Computed values

When diffusion of the interstitial H along the Σ11 (113)[1-10] symmetric tilt grain boundary in fluorite CoSi2 is calculated with RPBE (remark: not checked against measurements), the segregation energy from the same defect in bulk CoSi2 (negative if bound) is -0.49 eV.